* amorphous InGaZnO4 of low density (5.24 g/cm³), Ga atom (bonded to 4 O; 3.42 Å from the defect) at interstitial H (charge -1; as H on metal; nearest metals In at 1.8 Å, In at 1.9 Å, Zn at 2.6 Å, Ga at 2.8 Å and In at 3.4 Å): DFT-r2SCAN (remark: such values missed their lab check; a learned potential made the glass; usually not the lowest form at this charge; includes a lasting rearrangement of the glass) ⁷¹Ga quadrupolar coupling constant C_Q 13.2 MHz, quadrupole asymmetry parameter η 0.34